DFT results

We ran r2SCAN on NPPt (space group P2$_1$3, cubic) and found that its energy of mixing from PtN2 and PtP2 in the Pa-3 structure is -145.7 meV/atom.